Simulation summary

lone W adatom on a double pseudomorphic Nb layer supported on W(110); RPBE (remark: not checked against measurements; the added element's arrangement is assumed); lowest hopping diffusion barrier 0.360 eV
a single Ru adatom on Cu(110) under 1.5% of biaxial tension; RPBE (remark: not checked against measurements; the adatom is metastable, as it's lower once it enters or rearranges the surface); lowest hopping diffusion barrier 0.391 eV; surface migration energy by the hopping mechanism, second easiest direction 1.690 eV; exchange diffusion barrier with a surface atom 0.330 eV
single W adatom on a single pseudomorphic layer of Mo on Ru(0001); DFT-PBEsol (remark: not checked against measurements; the added element's arrangement is assumed); lowest hopping diffusion barrier 0.315 eV
a single Ru adatom on Co(0001) with Ag in a quarter of its top layer; RPBE (remark: not checked against measurements; the added element's arrangement is assumed); lowest hopping diffusion barrier 1.177 eV; exchange diffusion barrier with a surface atom 1.214 eV
single Cu adatom on Pt-substituted Mo(110) (Pt in 1/4 of the top layer); RPBE (remark: not checked against measurements; the added element's arrangement is assumed); lowest hopping diffusion barrier 0.365 eV; exchange diffusion barrier with a surface atom 0.639 eV
single Cu adatom on a single pseudomorphic layer of Nb on Ta(110); DFT-PBEsol (remark: not checked against measurements; the added element's arrangement is assumed); lowest hopping diffusion barrier 0.288 eV
Ru/Ir(2 ML)/Rh(111) (single adatom, pseudomorphic film); RPBE (remark: not checked against measurements; functionals disagree on its spin; the added element's arrangement is assumed); lowest hopping diffusion barrier 0.260 eV
Ru/Cu(2 ML)/Ir(111) (single adatom, pseudomorphic film); r2SCAN+rVV10 (remark: not checked against measurements; the adatom is metastable, as it's lower once it enters or rearranges the surface; it's partly embedded in the top layer; the added element's arrangement is assumed); lowest hopping diffusion barrier 0.260 eV; exchange diffusion barrier with a surface atom 0.210 eV